## W₂NbS₄Te₂ (Cm), two-dimensional structure, 1 monolayer
HSE06 results
work function φ: 5.5 eV

## SrMg4 (I4/m), (110) surface, 20.3 Å film
rev-vdW-DF2 results
work function φ: 3.9 eV

## Ta2W (Cmcm), (110) surface, 9.4 Å film
HSE06 results
work function φ: 3.6 eV

## NbZr₃HfN₅ (I4mm), (110) surface, film thickness 6.8 Å
PBEsol results
work function φ: 2.4 eV

## ordered Ta₀.₅Nb₀.₅Mo (P4/mmm), (110) surface, film thickness 9.0 Å
r²SCAN+SOC results
work function φ: 4.6 eV

## WMo (Fd-3m), (111) surface, 3.6 Å film
TM results
work function φ: 4.3 eV

## Rh8Cu (I4/mmm), (100) surface, 8.0 Å film
HSEsol results
work function φ: 4.3 eV

## Mo3RuCo2Si3 (P3m1), (11-20) surface, 3.9 Å film
HSEsol results
work function φ: 4.5 eV

## ordered Mg₀.₂Zn₀.₈Sc (P4/mmm), (110) surface, film thickness 9.3 Å
r2SCAN results
work function φ: 3.7 eV

## Al₂Ag₂Ba (I4/mmm), (100) surface, film thickness 8.9 Å
LDA results
work function φ: 3.0 eV

## Sn₂Al₃RhSc₃ (P6̄2m), (101̄0) surface, film thickness 18.0 Å
r²SCAN+D3(BJ)+SOC results
work function φ: 3.8 eV

## ordered HfS₁.₇₅Se₀.₂₅, neutral V_{S} defect (site 4 of 7) in a sheet, 36-atom supercell
r2SCAN results
remark: doubtful
work function φ: 4.9 eV

## Zn₃AuMg₄ (R3̄m), (101̄0) surface, film thickness 5.3 Å
r2SCAN results
work function φ: 3.8 eV

## Pt2AgGa2 (P4/mbm), (100) surface, 11.1 Å film
HSE06 results
work function φ: 5.0 eV

## Ni2AgIn2, (0001) film, about 10 Å thick (on the ordered crystal's own axes), with Al for the outermost In
PBEsol results
work function φ: 4.5 eV

## Ir₄Mg (I4/m), (110) surface, film thickness 8.6 Å
LDA results
work function φ: 5.2 eV

## Al₅Ga (P6̄m2), (112̄0) surface, film thickness 5.7 Å
r2SCAN results
remark: doubtful
work function φ: 4.0 eV

## Sn₃In₈ (C2/m), (110) surface, film thickness 13.0 Å
HISS results
work function φ: 4.1 eV

## MoV₃ (Cmcm), (001) surface, film thickness 6.4 Å
LDA results
work function φ: 5.2 eV

## Au₆SrGe (R3̄m), (112̄0) surface, film thickness 10.3 Å
HISS results
work function φ: 4.6 eV

## Ni₂CeP₂ (I4/mmm), (100) surface, film thickness 7.8 Å
r2SCAN results
work function φ: 3.7 eV

## HfScN₂ (R3̄m), (112̄0) surface, film thickness 7.9 Å
r²SCAN+SOC results
work function φ: 2.6 eV

## La₂BaSe₃ (P3̄m1), (101̄0) surface, film thickness 11.3 Å
HSE06 results
work function φ: 3.4 eV

## SrPd4Bi2, (001) film, about 11 Å thick (on the ordered crystal's own axes), with Sn for the outermost Bi
LDA results
work function φ: 4.0 eV